At the r2SCAN with spin-orbit coupling level, B$_{2}$AsP (R3m, #160) shows an energy separation between the valence-band maximum and the split-off band in r2SCAN of 0.146 eV, a r²SCAN spin-splitting energy ΔE at the VBM of 0.000 meV, a r2SCAN k-linear spin-splitting coefficient at the VBM of 0.00 eV Å, a r2SCAN Rashba fraction of the VBM spin texture of 0.00 % and a CBM spin splitting (r2SCAN) of 1 meV.